crystal; space group; case; theory; remark; result; experiment
AgCoO2; R-3m; (11-20) face, 7.1-Å-thick slab; r2SCAN meta-GGA; -; ionization potential (IP) 4.71 eV; -
NiP2O6; P-31m; neutral H in an interstitial position (H_i), 27-atom simulation cell; r2SCAN meta-GGA; not the ground state; "net spin magnetic moment per cell 5 μ_B; max. atomic spin moment ms 1.534 μ_B"; -
Ti2CN; R-3m; substitutional vanadium on the Ti site, substituted fraction x = 1/14; DFT (PBEsol); -; "lattice parameter a 2.993 angstrom; c lattice constant 14.72 angstrom; average of the 6 shortest interatomic distances from the doping site 2.101 angstrom; relative variation of the volume per atom -0.770 %"; -
HfZr; R-3m; neutral vacancy on the Zr sublattice (VZr), 32-atom simulation cell, Zr-rich chemical potentials; PET-MAD-S 1.6 (machine-learned potential); -; E_form 2.04 eV; -
YCoO3; R-3c; -; DFT (PBE); -; computed minimum direct band gap 0.296 eV; -
Cd2HfZrO6; R3; -; DFT (PBE); -; effective mass of electrons 0.35 m_0; -
hcp Co; -; (0001) face, 11.9-Å-thick slab; DFT-LDA; -; "D(E) averaged from about 0.2 eV below to about 0.2 eV above EF 0.936 states/eV per atom; DOS spin polarization near EF -61.53 %; max. atomic spin moment ms 1.642 μ_B"; -
fluorite-type PbF2; -; (111) face, 13.6-Å-thick slab; HSE06@PBE; -; ionization potential (IP) 7.59 eV; -
Pt2GeSi; P2_1/m; (010) face, 7.3-Å-thick slab; DFT (PBE); doubtful: it includes the strain energy of another functional's geometry; surface formation energy 1.25 J m-2; -
zinc-blende GaN; F-43m; neutral vacancy on the Ga sublattice (VGa), 32-atom simulation cell; HSE06@PBE; -; "computed largest energy gap near the Fermi level 1.336 eV; computed occupied-unoccupied gap 1.003 eV; net spin magnetic moment per cell 3 μ_B; max. atomic spin moment ms 0.228 μ_B"; undoped GaN (cubic, F-43m): band gap 3.23 eV (300 K)
GaAlAsP; I212121; -; r²SCAN+D3(BJ)-ATM; -; computed electronic band gap 1.79 eV; -
Ga3NAs2; P3m1; (11-20) face, 3.7-Å-thick slab; DFT (PBE); -; computed electronic band gap 2.19 eV; -
Ti4AlSi3; I4/mmm; -; DFT (PBE); -; D(E) averaged from about 0.4 eV below to about 0.4 eV above EF 0.639 states/eV per atom; -
epsilon-FeSi; -; -; PET-MAD-S 1.6 (machine-learned potential); -; cell volume per atom 10.7 Å^3/atom; -
Ti4Fe8SnC3; Pm-3m; -; r2SCAN meta-GGA; -; bulk elastic modulus 242 GPa; -
SnGeSeTe; R3m; (11-20) face, 8.5-Å-thick slab; DFT (PBE); -; "mean NN distance 2.712 angstrom; film thickness t from the outermost nuclear positions 6.524 angstrom; separation of the closest pair of atoms 2.630 angstrom"; -